DFT results

We ran DFT (PBEsol) on a single copper adatom at the B-type step edge, with its triangular microfacet, on ruthenium (0001) and found that its distance to the nearest Ru atom at the step's foot is 2.46 angstrom, its q_Bader at the step foot is 0.03 e and its magnitude of the Hirshfeld-partitioned spin moment at the step foot is 0.00 Bohr magnetons.